First-principles data

At the r2SCAN level, B2LaPbPt8 (P6/mmm, no. 191) shows a density of 16.01 g/cm³, an energy above competing phases of 86 meV/atom, a cohesive energy of 5.90 eV/atom and a states at Fermi level of 0.46 per eV per atom.
At the r2SCAN+rVV10 level, MgCdTe2 (P-4m2) shows a density of 4.79 g/cm³, an energy above competing phases of 3 meV/atom and a cohesive energy of 2.81 eV/atom.
At the r2SCAN level, ordered Ba0.8Sr0.2O (I4/m, no. 87) shows a density of 5.82 g/cm³, an energy above competing phases of 15 meV/atom and a cohesive energy of 5.20 eV/atom.
According to r2SCAN+U, V4O7 (P-1) has a density of 4.69 g/cm³ and an energy above competing phases of -1 meV/atom.
According to r2SCAN, C6H5N3 (P21/m, no. 11) has a density of 1.29 g/cm³, an energy above competing phases of 298 meV/atom and a cohesive energy of 4.99 eV/atom.
At the r2SCAN level, BaSr2O3 (P-3m1) shows a density of 5.37 g/cm³ and an energy above competing phases of 25 meV/atom.
At the r2SCAN+U+rVV10 level, O11V6 (P-1, no. 2) shows a density of 4.69 g/cm³ and an energy above competing phases of 1 meV/atom.
At the r2SCAN+U level, BaV10O17 (C2/c) shows a density of 5.03 g/cm³ and an energy above competing phases of -3 meV/atom.
At the r2SCAN level, HfO4W (C2/m, no. 12) shows a density of 10.27 g/cm³, an energy above competing phases of 139 meV/atom and a cohesive energy of 7.10 eV/atom.
At the r2SCAN level, Pr2Se8Si2Sn (Cc, no. 9) shows a density of 5.04 g/cm³ and an energy above competing phases of -3 meV/atom.
According to r2SCAN, ZrTi2S (Cmcm) has a density of 5.56 g/cm³, an energy above competing phases of -44 meV/atom, a cohesive energy of 5.48 eV/atom and a states at Fermi level of 0.62 per eV per atom.
According to r2SCAN+rVV10, As2CuGa3Te2 (P-4m2, no. 115) has a density of 5.71 g/cm³, an energy above competing phases of 16 meV/atom and a cohesive energy of 3.41 eV/atom.
According to optB86b-vdW, Pt2Te3 (R-3m) has a density of 10.64 g/cm³, an energy above competing phases of -2 meV/atom and a states at Fermi level of 0.29 per eV per atom.
According to r2SCAN, B3FePd10 (Fm-3m, no. 225) has a density of 10.29 g/cm³, an energy above competing phases of 89 meV/atom, a cohesive energy of 4.75 eV/atom and a states at Fermi level of 0.32 per eV per atom.
At the r2SCAN level, Co5InLa12 (Immm, no. 71) (spin-unpolarized) shows a density of 6.80 g/cm³, a cohesive energy of 4.16 eV/atom and a states at Fermi level of 0.859 per eV per atom.
At the r2SCAN level, InTi (P4/mmm, no. 123) shows a density of 7.04 g/cm³, an energy above competing phases of -24 meV/atom, a cohesive energy of 3.80 eV/atom and a states at Fermi level of 0.72 per eV per atom.
According to r2SCAN, ZnSc2O4 (Fd-3m) has a density of 4.38 g/cm³, an energy above competing phases of 41 meV/atom and a cohesive energy of 6.17 eV/atom.
At the r2SCAN level, Pd2Ti3 (P4/mmm, no. 123) shows a density of 7.49 g/cm³, an energy above competing phases of 57 meV/atom, a cohesive energy of 4.89 eV/atom and a states at Fermi level of 0.90 per eV per atom.
According to r2SCAN, AlCuHg2S4 (I-4, no. 82) has a density of 5.90 g/cm³, an energy above competing phases of 16 meV/atom and a cohesive energy of 3.12 eV/atom.
At the r2SCAN level, AlPRb (P-3m1, no. 164) shows a density of 2.54 g/cm³, an energy above competing phases of 215 meV/atom, a cohesive energy of 3.00 eV/atom and a states at Fermi level of 0.14 per eV per atom.
According to r2SCAN+rVV10, HgMgTe4Zn2 (I-42m, no. 121) has a density of 5.81 g/cm³, an energy above competing phases of 18 meV/atom and a cohesive energy of 2.54 eV/atom.
At the r2SCAN level, Ag2BeGeSe4 (I-4) shows a density of 5.53 g/cm³, an energy above competing phases of 8 meV/atom and a cohesive energy of 3.36 eV/atom.
Experimentally, La2Ti2O7 (P21) has a density of 5.6 g/cm³. At the r2SCAN level, orthorhombic lanthanum dititanate (Cmc21, no. 36) shows a density of 5.78 g/cm³, an energy above competing phases of 7 meV/atom and a cohesive energy of 7.00 eV/atom.
At the PBEsol level, Co2GaLa (Pmma, no. 51) shows a density of 8.02 g/cm³, an energy above competing phases of 46 meV/atom and a states at Fermi level of 1.39 per eV per atom.
According to r2SCAN, perovskite CaO3Rh has a density of 5.63 g/cm³, an energy above competing phases of 25 meV/atom, a cohesive energy of 5.10 eV/atom and a states at Fermi level of 0.35 per eV per atom.
At the r2SCAN level, Ag4O5Sb2 (Pnna, no. 52) shows a density of 6.95 g/cm³, an energy above competing phases of 183 meV/atom and a cohesive energy of 3.55 eV/atom.
At the r2SCAN level, HfTi3C4 (R-3m) shows a density of 7.15 g/cm³, an energy above competing phases of 38 meV/atom, a cohesive energy of 7.33 eV/atom and a states at Fermi level of 0.13 per eV per atom.
At the r2SCAN level, Ni3Zn4 (P63/m, no. 176) shows a density of 8.69 g/cm³, an energy above competing phases of 67 meV/atom, a cohesive energy of 3.01 eV/atom and a states at Fermi level of 0.48 per eV per atom.
According to r2SCAN+rVV10, Ba3Ca2N6Si2 (C2/c, no. 15) has a density of 4.75 g/cm³, an energy above competing phases of -34 meV/atom and a cohesive energy of 5.10 eV/atom.
At the r2SCAN level, Li8MnO6 (R-3, no. 148) shows a density of 2.89 g/cm³, an energy above competing phases of 31 meV/atom and a cohesive energy of 4.25 eV/atom.
Experimentally, ZrC (Fm-3m) has a density of 6.7 g/cm³ (theoretical density) and a cohesive energy of 7.93 eV per atom (NaCl type). At the r2SCAN level, rock-salt zirconium(IV) carbide shows a density of 6.56 g/cm³, an energy above competing phases of -65 meV/atom, a cohesive energy of 7.65 eV/atom and a states at Fermi level of 0.13 per eV per atom.
According to r2SCAN, RbLiCl2 (Cmcm) has a density of 2.53 g/cm³, an energy above competing phases of -4 meV/atom and a cohesive energy of 3.39 eV/atom.